First-principles data

[r²SCAN+rVV10//rev-vdW-DF2] the reaction AlH3(N(CH3)3)* → AlH3* + N(CH3)3* on Al-terminated θ-CuAl2(001) precovered with 1.1 dmap per nm², 1.83 nm² cell, dmap: 1-dimethylamino-2-propoxide (remark: the same calculation in rev-vdW-DF2 missed its lab check on clean surfaces' barriers; the surface itself rearranges; no saddle was found on the path; the clean surface's cell may differ in width): E_top − E_top(clean surface) for the proposed reaction path, both vs. gas phase = 0.02 eV
[optB88-vdW//rev-vdW-DF2] SiH4* → SiH3* + H* on Mo(110) precovered with 1.7 (CH3)3CN/nm², 1.75 nm² of surface per periodic cell (remark: the same calculation in rev-vdW-DF2 missed its lab check on clean surfaces' barriers; no saddle was found on the path; the clean surface's value is doubtful; the clean surface's cell may differ in width): E_top − E_top(clean surface) for the proposed reaction path, both vs. gas phase = -0.14 eV